Simulation summary

crystal	system	theory	remark	result
bare (0001)-oriented Ru	band of the W-C stretch of C bonded to O and W (2 modes per cell) at the reacting site after the step W(CO)6 → W(CO)5* + CO*, 1.0 nm² supercell	rev-vdW-DF2	not checked against measurements; the product may have lower forms	IR intensity per cell with the field normal to the surface 4.9 km/mol
non-crystalline In–Ga–Zn oxide with [In]:[Ga]:[Zn] = 2:3:1	Ga atom (bonded to 5 O; 3.78 Å from the defect) at an O vacancy with one H 3.0 Å away (charge -1; as H on metal; the missing O was bonded to 2 Ga and 1 Zn; the metals nearest to the vacant site are Zn at 1.8 Å, In at 2.0 Å, In at 2.5 Å, Ga at 3.3 Å and Ga at 3.5 Å)	r2SCAN	not checked against measurements; a learned potential made the glass; metals trap two of the electrons, and in HSE06 such forms are almost never as stable as charge +1; includes a lasting rearrangement of the glass; without the cell's charged background, about 0.2 eV higher per unit of positive charge; with the core hole its sign may differ	Ga 1s XPS binding energy shift (initial-state approximation) referenced to the mean of all Ga sites in the defect-free film -0.06 eV; Ga 1s BE shift (initial state only, same atom, defective minus pristine) 0.09 eV